the reaction Ru(acac)3* + O* → Ru(CH3C(O)CHC(CH2)O)(acac)2* + OH* on Ru(10-15), acac: acetylacetonate
functional: rev-vdW-DF2
remark: this method puts whole depositions too far uphill
energy of reaction with all species adsorbed separately: -0.42 eV